Computed values

At the r2SCAN+rVV10 level, P42/mnm MgF2(110) on P-3m1 ZrS2(0001) shows an interface separation energy of 0.23 J/m², a minimum distance across the interface d_min of 2.88 angstrom and an interfacial dipole energy of 0.11 eV.

At the r2SCAN+rVV10 level, Au(110) on top of LiTa₃O₈(110) shows a minimum distance across the interface d_min of 2.37 angstrom and an interfacial dipole energy of 1.21 eV.